DFT results

thermal ALD of Ir on Ir(111) using Ir(acac)(CO)₂ and HCOOH, doses: 10 Pa for 2 s then 100 Pa for 10 s, with 5 s purges, acac: acetylacetonate | a mean-field microkinetic model on rev-vdW-DF2 (worse than guessing on published processes) (remark: this model missed its lab check; the model has no sink for the precursor's carbon, so any that stays limits growth; no growth of Ir, with solid C favoured; that may be false, as this functional puts deposition too far uphill) | net Ir growth per cycle (100 °C): 0.00 atoms/nm² | net Ir growth per cycle (200 °C): 0.073 atoms/nm²